DFT results

| crystal | symmetry | system | theory | remark | result |
|---|---|---|---|---|---|
| Ru(0001), with a quarter layer of O in hcp hollows (2×2) | - | C atom (in C7H5O2Ru; bonded to H, 2 C and Ru; one of 5 alike) of reacted RuCpEt(CO)2 (split into C7H5O2Ru (on Ru) and C2H5 (on Ru)), coverage 0.99 per nm² | RPBE ΔSCF on r²SCAN+rVV10 geometries | not checked against measurements; other products may be lower | core-level C 1s binding-energy shift (relative to C bonded to H, 2 C and Ru in gaseous RuCpEt(CO)2, after adding the adsorbate-free surface's work function) -0.99 eV |
| manganese at the Σ5 (310)[001] symmetric tilt grain boundary in fcc rhodium | - | solute on the most highly compressed Rh site, 0.91 nm² of boundary per solute atom | DFT-r2SCAN | this method missed its lab check | dopant or impurity segregation energy, bulk Rh substitutional site as zero (negative if trapped) -0.06 eV |
| gas-phase reaction MoO(NEt2)4 → MoO(NEt2)3 + NEt2 | - | - | PBE0-D3(BJ) | not checked against measurements | bond strength as the dissociation enthalpy at T = 298 K 133.2 kJ mol⁻¹; ΔrS(298 K, 1 bar) 251 J/(mol K) |
| CaSiZn | P63/mmc, no. 194 | DFT-r2SCAN optimised crystal structure | PBEsol + Boltzmann transport with a constant mean free path | the same calculation in r2SCAN missed its lab check; the mean Hall coefficient's sign depends on the scattering that is assumed | ordinary Hall effect (OHE) coefficient in a weak a-axis magnetic field at 295 K (negative for electrons) -37.3 ×10⁻¹⁰ m³/C; ordinary Hall resistivity per unit field ρH/B at 295 K for weak B along c (negative for electron-like conduction) 22.1 ×10⁻¹⁰ m³/C; directionally averaged low-field Hall coefficient R0 at T = 295 K -17.5 ×10⁻¹⁰ m³/C |
| amorphous Al2O3 with 7.2 OH per nm² | - | N atom (bonded to H and 2 C) of intact adsorbed imidazole, coverage 0.90 per nm² | r²SCAN ΔSCF on r²SCAN+rVV10 geometries | one small patch, and a learned potential made the glass; the surface is metastable, as it has a lower form | N 1s BE (vs. E_vac of the adsorbate-free surface, one-point calibration to experiment) 407.42 eV |
| 4H-CSi | - | Cu interstitial defect | DFT-r2SCAN | - | net atomic charge of Cu from Bader analysis, defect charge state +1 0.33 e |
| HfO2:Zr in the polar orthorhombic phase at 25% cation substitution, the dopants filling adjacent (100) cation planes in turn | - | σ = 0, Hf24Zr8O64 supercell | DFT-HSE06 | - | one third of the trace of the static dielectric tensor at fixed strain 21.7; clamped static relative permittivity along a (long axis) 19.0; low-frequency dielectric constant along [010], clamped cell 23.6; low-frequency dielectric constant along [001], the polar axis, at constant strain 22.5 |
| bare W(110) | - | reaction Mo(PhEt)2 → C16H19Mo* + H* (by C-H scission; Mo(PhEt)2 = bis(ethylbenzene)molybdenum) at a full inhibitor layer of aniline (bound by aniline → C6H6N* + ½ H2; 2.0 per nm²), 1.48 nm² cell, gas at 10 Pa | transition-state theory on optB88-vdW//r²SCAN+rVV10 | not checked against measurements; a structure isn't fully relaxed; assumes that the H is carried off; with estimated vibrations | common logarithm of the net per-site reaction rate in s⁻¹ at 150 °C, competition from other reactions ignored 4.2; common logarithm of the net per-site reaction rate in s⁻¹ at 250 °C, competition from other reactions ignored 4.1; common logarithm of the net per-site reaction rate in s⁻¹ at 350 °C, competition from other reactions ignored 4.1 |
| [Ga(C4H3O6)(H2O)3] dissolved in water | - | octahedral, singlet, ligand bound by 1 alcohol O and 2 carboxyl O, protonated at alcohol O; ligand, in any protonation state: L-tartrate | ωB97M-V/SMD//B3LYP-D4 with no outer waters | - | IAO charge on Ga 1.31 e; intrinsic atomic orbital charge on the L-tartrate ligand -2.00 e; average net charge per water ligand from IAO population analysis 0.23 e; partial charge on the most positive H atom from intrinsic atomic orbital analysis 0.451 e |
| electron-induced heterolytic dissociation C2HCl3 → CCl2⁻ + CHCl⁺ in the gas phase | - | parent molecule: trichloroethylene | B2GP-PLYP-D3(BJ)//ωB97X-D3(BJ) | not checked against measurements | Eth (thermochemical, 0 K) 13.28 eV |
| magnesium incorporated substitutionally at one lattice site 4.0 Å into ferromagnetic cobalt from its (0001) surface | - | - | rev-vdW-DF2 | - | z(Mg) − z(top atoms of clean surface) -3.92 Å; deviation of the magnesium atom from the regular lattice position 0.05 Å; Mg–Co nearest-neighbour distance 2.52 Å; Bader charge on Mg 1.48 e; change in the slab's magnetic moment -2.6 μB; maximum host-atom displacement Δr_max 0.11 Å |
| reactant-side complex along the gas-phase abstraction path from ZrCl4 + SiCl3 to ZrCl3 + SiCl4 | - | total electron spin 1/2 | PW6B95-D3(BJ)//ωB97X-D3(BJ) | not checked against measurements | enthalpy relative to the separated reactants at 298 K -26.9 kJ mol⁻¹ |
| reaction Ti(CH3CH(CH3)O)2* → Ti(CH3CH(CH3)O)* + CH3CH(CH3)O* on Si-terminated C54-TiSi2(111) | - | - | harmonic transition-state theory on r²SCAN+rVV10//rev-vdW-DF2 | the same calculation in rev-vdW-DF2 missed its lab check on barriers | log10 of the forward rate coefficient in s⁻¹ at 200 °C 8.9; log10 of the forward rate coefficient in s⁻¹ at 300 °C 9.5; log10 of the forward rate coefficient in s⁻¹ at 400 °C 10.0; log10 kb (s⁻¹ per site, unit coverages) at 300 °C 9.8 |
| isolated Zr adatom on graphene | - | - | transition-state theory on PBEsol with r²SCAN+rVV10's prefactor | the same calculation in r2SCAN+rVV10 missed its lab check on barriers | hopping rate per path in the easiest direction at 25 °C 79 s⁻¹; hopping rate per path in the easiest direction at 100 °C 14000 s⁻¹; hopping rate per path in the easiest direction at 250 °C 5e+06 s⁻¹; hopping rate per path in the easiest direction at 400 °C 1.3e+08 s⁻¹ |
| cleavage of the TaF2Cl–Cl bond in gas-phase TaF2Cl2 | - | - | r²SCAN-D4//ωB97X-D3(BJ) | not checked against measurements | bond dissociation energy (BDE) at 0 K 4.42 eV |
| amorphous SiO2 with 4.1 OH per nm² | - | tris(tert-butoxy)(hydroxy)silane adsorbed, 1.45 nm² cell | transition-state theory on optB88-vdW//r²SCAN+rVV10 | not checked against measurements; one patch of a glass that a learned potential made; the slab has a lower form | Arrhenius Ea for molecular desorption at 250 °C 1.78 eV; common logarithm of k_des in s⁻¹ for the molecularly adsorbed species leaving intact at 150 °C -1.4; common logarithm of k_des in s⁻¹ for the molecularly adsorbed species leaving intact at 250 °C 2.7; common logarithm of k_des in s⁻¹ for the molecularly adsorbed species leaving intact at 350 °C 5.4; common logarithm of k_des in s⁻¹ for the molecularly adsorbed species leaving intact at 450 °C 7.4 |